Calculated properties

amorphous mixed oxide of indium, gallium and zinc in the atomic proportions 2:1:1, In atom (neighbours O at 2.13, 2.16, 2.17 and 2.28 Å; H at 1.75 Å; nearest metal Ga at 3.16 Å; 1.75 Å from the defect) at two interstitial H from a split H2 (charge 0; as one H on metal and a hydroxyl; the metals nearest to either H are In at 1.7 Å, Zn at 2.5 Å, Ga at 2.6 Å, In at 2.6 Å and Ga at 3.0 Å) by r2SCAN (remark: such values missed their lab check, which had only other elements; a learned potential made the glass; the structure isn't a minimum in HSE06) → quadrupole coupling constant C_Q of ¹¹⁵In -322 MHz, EFG tensor asymmetry 0.69
amorphous mixed oxide of indium, gallium and zinc in the atomic proportions 3:1:2, In atom (bonded to 5 O; 3.19 Å from the defect) at interstitial H (charge -1; as H on metal; nearest metals In at 1.9 Å, In at 2.0 Å, Zn at 2.3 Å, Zn at 2.8 Å and In at 3.2 Å) by HSE06 on r2SCAN geometries (remark: such values missed their lab check, which had only other elements; a learned potential made the glass; usually not the lowest form at this charge) → quadrupole coupling constant C_Q of ¹¹⁵In -147 MHz
a-In-Ga-O (cation ratio In:Ga = 3:1), In atom (bonded to 5 O; to 4 O without the defect; 3.88 Å from the defect) at an O vacancy holding two H (charge 0; as two H on metals; the missing O was bonded to 2 In and 2 Ga; nearest metals Ga at 1.8 Å, In at 2.3 Å, Ga at 2.5 Å, In at 2.6 Å and Ga at 3.5 Å) by HSE06 on r2SCAN geometries (remark: such values missed their lab check, which had only other elements; a learned potential made the glass) → quadrupole coupling constant C_Q of ¹¹⁵In -321 MHz
a-In-Ga-O (cation ratio In:Ga = 2:1), In atom (bonded to 6 O; 3.87 Å from the defect) at an O vacancy holding one H (charge +1; as H on metal; the missing O was bonded to 1 In and 2 Ga; nearest metals Ga at 1.9 Å, Ga at 2.5 Å, In at 2.6 Å, In at 2.9 Å and Ga at 3.6 Å) by r2SCAN (remark: such values missed their lab check, which had only other elements; a learned potential made the glass) → quadrupole coupling constant C_Q of ¹¹⁵In 145 MHz, EFG tensor asymmetry 0.70
amorphous In-Ga-Zn oxide (In:Ga:Zn = 2:3:1), In atom (bonded to 6 O at 2.09 to 2.36 Å), defect-free, quenched sample 3 by LAK on r2SCAN geometries (remark: such values missed their lab check, which had only other elements; a learned potential made the glass) → quadrupole coupling constant C_Q of ¹¹⁵In -88 MHz
amorphous In-Ga-Zn oxide (In:Ga:Zn = 4:1:1), In atom (bonded to 5 O; 3.96 Å from the defect) at interstitial H (charge -1; as H on metal; nearest metals Ga at 1.6 Å, Zn at 1.8 Å, In at 2.5 Å, Zn at 2.7 Å and Ga at 3.1 Å) by LAK on r2SCAN geometries (remark: such values missed their lab check, which had only other elements; a learned potential made the glass; usually not the lowest form at this charge; includes a lasting rearrangement of the glass) → quadrupole coupling constant C_Q of ¹¹⁵In 248 MHz
a-In-Zn-O (cation ratio In:Zn = 1:1), In atom (bonded to 5 O; to 6 O without the defect; 2.34 Å from the defect) at an O vacancy (charge +2; the missing O was bonded to 2 In and 2 Zn; nearest metals Zn at 2.1 Å, In at 2.3 Å, Zn at 2.5 Å, In at 3.0 Å and In at 3.6 Å) by r2SCAN (remark: such values missed their lab check, which had only other elements; a learned potential made the glass; includes a lasting rearrangement of the glass) → quadrupole coupling constant C_Q of ¹¹⁵In 297 MHz, EFG tensor asymmetry 0.47
a-In-Zn-O (cation ratio In:Zn = 2:1), In atom (bonded to 5 O; 3.40 Å from the defect) at interstitial H (charge +1; as a hydroxyl; nearest metals In at 2.7 Å, In at 2.8 Å, Zn at 2.8 Å, In at 2.9 Å and In at 3.1 Å) by LAK on r2SCAN geometries (remark: such values missed their lab check, which had only other elements; a learned potential made the glass) → quadrupole coupling constant C_Q of ¹¹⁵In 274 MHz
a-In-Ga-O (cation ratio In:Ga = 1:2), In atom (bonded to 6 O at 2.05 to 2.38 Å), defect-free, quenched sample 4 by LAK on r2SCAN geometries (remark: such values missed their lab check, which had only other elements; a learned potential made the glass) → quadrupole coupling constant C_Q of ¹¹⁵In -205 MHz
a-In-Ga-O (cation ratio In:Ga = 1:1), In atom (bonded to 5 O and 1 H; to 5 O without the defect; 2.14 Å from the defect) at an O vacancy holding one H (charge -1; as H on metal; the missing O was bonded to 3 In and 1 Ga; nearest metals Ga at 1.9 Å, In at 2.4 Å, In at 2.6 Å, In at 2.7 Å and In at 3.1 Å) by HSE06 on r2SCAN geometries (remark: such values missed their lab check, which had only other elements; a learned potential made the glass; it may ionize in a larger cell; metals trap two of the electrons, and in HSE06 such forms are almost never as stable as charge +1; includes a lasting rearrangement of the glass) → quadrupole coupling constant C_Q of ¹¹⁵In -186 MHz
amorphous In-Ga-Zn oxide (In:Ga:Zn = 3:1:1), In atom (with a share of the trapped electrons; neighbours O at 2.06, 2.14 and 2.15 Å; nearest metal In at 2.80 Å; 5.17 Å from the defect) at interstitial H (charge -1; as a hydroxyl; nearest metals Zn at 2.3 Å, In at 2.4 Å, In at 2.5 Å, In at 3.0 Å and In at 3.2 Å) by LAK on r2SCAN geometries (remark: such values missed their lab check, which had only other elements; a learned potential made the glass; it may ionize in a larger cell; metals trap two of the electrons, and in HSE06 such forms are almost never as stable as charge +1; the sign means little, as η is near 1) → quadrupole coupling constant C_Q of ¹¹⁵In -296 MHz, EFG tensor asymmetry 0.95
amorphous mixed oxide of indium, gallium and zinc in the atomic proportions 5:1:6, In atom (bonded to 5 O; 2.95 Å from the defect) at interstitial H (charge +1; as a hydroxyl; nearest metals Zn at 2.4 Å, Ga at 2.5 Å, In at 2.7 Å, In at 2.7 Å and In at 3.0 Å) by LAK on r2SCAN geometries (remark: such values missed their lab check, which had only other elements; a learned potential made the glass; includes a lasting rearrangement of the glass) → quadrupole coupling constant C_Q of ¹¹⁵In 260 MHz